DFT results

- Cu(100), with half a layer of Cl in fourfold hollows (c(2×2)), surface Cu atom (bonded to 12 Cu; 3.4 Å below the surface's top heavy atom; one of 16 alike): r²SCAN+rVV10 minimum Cu–Cu bond length 2.52 Å, longest Cu–Cu bond length 2.53 Å
- aqueous half-reaction [CeF6]²⁻ + e⁻ ⇌ [CeF6]³⁻: PBE0-D3(BJ)/SMD//B3LYP-D4 with 12 explicit outer waters (remark: the method's mean absolute error on like measurements is 0.19 V) standard reduction potential on the SHE scale 0.84 V
- amorphous InGaZnO₄ surface with OH at an areal density of 6.9 nm⁻², F atom (no bond to the surface; accepting an H bond from O) of reacted NF3 (split into FNO (with O from the slab, with no bond to the surface), F (on Ga and Zn) and F (on Ga)), coverage 0.86 × 10¹⁴ cm⁻²: PBEsol ΔSCF on r²SCAN+rVV10 geometries (remark: its lab check passed, but had no case like this; one small patch, and a learned potential made the glass; the surface is metastable, as it has a lower form; other products may be lower; less sure, as electrons probably drifted into a level that the hole pulls down) F 1s core-electron binding energy (CEBE) from the adsorbate-free substrate's vacuum level on a scale anchored to one measured line 689.25 eV
- gaseous Sn(NEtMe)4, name: tetrakis(ethylmethylamido)tin: ωB97M-V//ωB97X-D3(BJ) energy of the optimised cation relative to the vertically ionised molecule -0.62 eV
- Al(CH3CH(CH2)CH3)2(EtCp) adsorbed on Al/Ni-terminated NiAl(110): rev-vdW-DF2 (remark: this method missed its lab check; some starts fell apart, so it may be short-lived) adsorption energy (negative values indicate binding) -1.23 eV, E_form (ref. Al(s), CH₄(g), H₂(g)) 10.81 eV
- In-Ga-O in the amorphous phase (In:Ga at. ratio 3:1), In atom (bonded to 6 O; 3.80 Å from the defect) at interstitial H (charge +1; as a hydroxyl; nearest metals Ga at 2.4 Å, In at 2.5 Å, Ga at 2.5 Å, In at 2.6 Å and In at 3.3 Å): HSE06 on r²SCAN geometries (remark: such values missed their lab check, which had only other elements; a learned potential made the glass) ¹¹⁵In NMR quadrupolar coupling parameter C_Q -258 MHz
- electron-impact dissociative attachment of WO₂S gas forming WO₂ and S⁻: r²SCAN-D4//ωB97X-D3(BJ) (remark: not checked against measurements) thermodynamic threshold (T = 0 K) 2.51 eV
- Ir (space group Fm-3m), Cl trapped at a vacancy, vacancies in equilibrium, under 1 bar of Cl2, if no compound forms: RPBE on rescaled r²SCAN geometries (remark: not checked against measurements) log10 of the equilibrium concentration of dissolved Cl in atoms per host atom at 100 °C -64.5, log10 of the equilibrium concentration of dissolved Cl in atoms per host atom at 400 °C -37.3, log10 of the equilibrium concentration of dissolved Cl in atoms per host atom at 800 °C -24.6